r2SCAN+rVV10 gives SrF<sub>2</sub> (110) [Fm-3m] on top of FeCo (110) [Pm-3m] (remark: this method missed its lab check) an out-of-plane high-frequency dielectric constant of the film of 2.18.

r2SCAN+rVV10 gives LaAlO<sub>3</sub> (10-14) [R-3c] (distorted by relaxation) on top of IrO<sub>2</sub> (100) [P4<sub>2</sub>/mnm] (remark: this method missed its lab check) an out-of-plane high-frequency dielectric constant of the film of 4.42.

r2SCAN+rVV10 predicts that Fd-3m C(100) on P42/mnm MoO2(001) (remark: this method missed its lab check) has an out-of-plane high-frequency dielectric constant of the film of 5.80.

r2SCAN+rVV10 predicts that LaOBr (001) [P4/nmm] on top of Mo (100) [Im-3m] (remark: carriers leaked into the film; this method missed its lab check) has an out-of-plane high-frequency dielectric constant of the film of 4.27.

r2SCAN+rVV10 gives LaAlO<sub>3</sub> (110) [Pm-3m] on top of TaC (100) [Fm-3m] (remark: this method missed its lab check) an out-of-plane high-frequency dielectric constant of the film of 4.47.

r2SCAN+rVV10 predicts that Pnma YAlO3(100) on Fm-3m Ag(110) (remark: this method missed its lab check) has an out-of-plane high-frequency dielectric constant of the film of 3.88.

r2SCAN+rVV10 gives YScO<sub>3</sub> (110) [Pnma] on top of 1L MoS<sub>2</sub> (remark: this method missed its lab check) an out-of-plane high-frequency dielectric constant of the film of 4.36.

r2SCAN+rVV10 gives BaF<sub>2</sub> (111) [Fm-3m] on top of TaN (100) [Fm-3m] (remark: this method missed its lab check) an out-of-plane high-frequency dielectric constant of the film of 2.30.

r2SCAN+rVV10 gives MgF<sub>2</sub> (100) [P4<sub>2</sub>/mnm] on top of IrO<sub>2</sub> (100) [P4<sub>2</sub>/mnm] (remark: this method missed its lab check) an out-of-plane high-frequency dielectric constant of the film of 1.96.

r2SCAN+rVV10 predicts that Fm-3m SrF2(110) on monolayer MoSe2 (remark: this method missed its lab check) has an out-of-plane high-frequency dielectric constant of the film of 2.18.

r2SCAN+rVV10 gives YF<sub>3</sub> (010) [Pnma] on top of W (110) [Im-3m] (remark: this method missed its lab check) an out-of-plane high-frequency dielectric constant of the film of 2.59.

r2SCAN+rVV10 predicts that BaZrO<sub>3</sub> (100) [Pm-3m] on top of WSi<sub>2</sub> (101) [I4/mmm] (remark: this method missed its lab check) has an out-of-plane high-frequency dielectric constant of the film of 4.52.

r2SCAN+rVV10 predicts that P4/nmm LaOF(101) on I4/mmm WSi2(110) (remark: this method missed its lab check) has an out-of-plane high-frequency dielectric constant of the film of 3.41.

r2SCAN+rVV10 gives P42/nmc HfO2(001) on P-6m2 WN(10-12), which rearranged (remark: this method missed its lab check) an out-of-plane high-frequency dielectric constant of the film of 4.44.

r2SCAN+rVV10 predicts that BeO (11-20) [P6<sub>3</sub>mc] on top of HfN (100) [Fm-3m] (remark: this method missed its lab check) has an out-of-plane high-frequency dielectric constant of the film of 2.95.

r2SCAN+rVV10 predicts that Pmc21 ScAlN2(010) on Fm-3m Rh(100) (remark: this method missed its lab check) has an out-of-plane high-frequency dielectric constant of the film of 5.24.

r2SCAN+rVV10 predicts that HfO<sub>2</sub> (10-1) [P2<sub>1</sub>/c] on top of TiAl (101) [P4/mmm] (remark: this method missed its lab check) has an out-of-plane high-frequency dielectric constant of the film of 4.43.